Compound	Space group	System	Method	Remark	Result	experiment
TiSiTaC3	Imm2	-	SevenNet-l3i5 (machine-learned potential)	-	atomic volume 10.2 Å³ per atom	-
wurtzite-derived beryllium silicon nitride	-	-1.6% biaxial strain in the (001) plane	r2SCAN meta-GGA	-	static dielectric constant κ 8.2	-
ordered Ta₀.₅Nb₂.₅Ru	I4/mmm, no. 139	-	r2SCAN meta-GGA	-	atomic volume 16.9 Å³ per atom	-
ScPdPtZn	F4̄3m, no. 216	-	r2SCAN meta-GGA	-	formation energy -0.94 eV per atom	-
vanadium(II) selenide	P6₃/mmc, no. 194	+2% uniaxial strain along [0001]	WC	not the ground state	calculated energy band gap 0.00 eV	-
Zr₂S	P3̄m1, no. 164	-	PET-MAD-S 1.6 (machine-learned potential)	-	formation energy -1.29 eV per atom	-
BaAg₂MoS₄	I222, no. 23	-	DFT (PBEsol)	not the ground state	atomic volume 23.0 Å³ per atom	-
Cd3Ag	Cmmm	-	PET-OMat-S (machine-learned potential)	-	softest optical mode frequency at q = 0 (negative if unstable) 59.33 1/cm	-
BaMnNiSb₂	F222, no. 22	-	PBEsol+DMFT	-	calculated energy band gap 0.00 eV	-
W₂Mo	P4/mmm, no. 123	-	DFT (PBEsol)	-	intrinsic resistivity at 300 K 5.8 μΩ cm	-
Si2Ge3C	Imm2	-	SevenNet-0 (machine-learned potential)	doubtful: it relaxed to a cell whose proportions differ from the given one's by over 8%	atomic volume 18.0 Å³ per atom	-
ordered Ge₀.₆Sn₀.₄Se₀.₂Te₀.₈	I4mm, no. 107	-	PET-OMAD-S (machine-learned potential)	-	softest optical mode frequency at q = 0 (negative if unstable) -107.0 1/cm	-
orthorhombic platinum monosilicide	-	+1% uniaxial strain along [001]	DFT (PBEsol)	without LO-TO splitting	highest phonon wavenumber at q = 0 (without LO–TO splitting) 402 1/cm	-
WRu₅Si₄	P4/mmm, no. 123	-	BEEF-vdW	-	atomic volume 13.1 Å³ per atom	-
TiWSi	P4/nmm, no. 129	on the lattice of TiVSi	HSE06 hybrid DFT	-	softest optical mode frequency at q = 0 (negative if unstable) 154.9 1/cm	-
WTiS₃Te	P3m1, no. 156	-	r2SCAN meta-GGA	doubtful: it includes the strain energy of another functional's geometry	formation energy -0.90 eV per atom	-
MgTaAu2	I4/mmm	on the lattice of MgTaIr2	HSE06 hybrid DFT	-	electronic density of states near the Fermi level (within about 0.2 eV) 0.386 states/eV per atom; average band velocity magnitude at EF 6.478 10⁵ m/s	-
zinc-blende ZnS	F4̄3m, no. 216	+1% biaxial strain in the (110) plane	HSE06 hybrid DFT	-	calculated energy band gap 3.27 eV	unstrained ZnS (zinc blende, F-43m): band gap = 3.7 eV
ScHfNi	P4/nmm, no. 129	on the lattice of YHfNi	DFT-LDA	-	calculated energy band gap 0.00 eV	-
SnZrI₅Cl	P1, no. 1	-	DFT (PBEsol)	-	formation energy -1.05 eV per atom	-
CsTlSe	C2/m, no. 12	-	PET-OMat-S (machine-learned potential)	-	VRH shear modulus G 4.27 GPa; polycrystalline Young's modulus (Hill) 11.45 GPa; Poisson's ratio (Voigt–Reuss–Hill average) 0.343; longitudinal wave velocity of the polycrystalline aggregate 1.840 km s⁻¹; speed of sound (shear waves, polycrystal) 0.900 km s⁻¹; θD from elastic constants 85.42 K	-
TaPt2Cu	Pmmm	-	HSE06 hybrid DFT	-	calculated energy band gap 0.00 eV	-
IrSbP	P2₁/c, no. 14	-3% biaxial strain in the (001) plane	DFT (PBEsol)	-	elastic strain energy 41.42 meV/atom; mean biaxial stress (tension positive) -12.48 GPa	-
Rb4Na2PAs	P-6m2	-	DFT (PBEsol)	-	VRH shear modulus G 9.09 GPa; polycrystalline Young's modulus (Hill) 22.74 GPa; elastic tensor component C11 30.76 GPa; elastic tensor component C12 11.54 GPa; elastic tensor component C13 9.20 GPa	-